Computed values

- HfNbC2 in R-3m: DFT-r2SCAN mass density 10.38 g/cm3, ΔE vs. competing phases -6 meV per atom, cohesive energy Ec 7.89 eV atom⁻¹, D(EF) 0.31 per eV per atom
- FeTh3Br3 in P21/m, no. 11: r²SCAN+rVV10 volume per atom 30 Å³ per atom